{"formula": "GeBi2Se4", "sg": "R3m, #160", "case": "two-dimensional structure, 1 monolayer", "xc": "DFT-LDA", "remark": "doubtful", "workfunction [eV]": 5.1}
{"formula": "Nb3Ru(110) surface", "sg": "Cmcm, #63", "case": "film thickness 10.4 Å", "xc": "optB86b-vdW", "workfunction [eV]": 3.9}
{"formula": "ordered Ta0.5Nb0.5Ru3", "sg": "P4/mmm, #123", "xc": "optB88-vdW", "remark": "doubtful: it includes the strain energy of another functional's geometry", "enthalpy of mixing ΔH_mix from the Pm-3m end members NbRu3 and TaRu3 [meV atom⁻¹]": -0.914}
{"formula": "In3Te", "sg": "P4/mmm, #123", "xc": "DFT (PBEsol)", "calculated VBM–CBM gap [eV]": 0.0}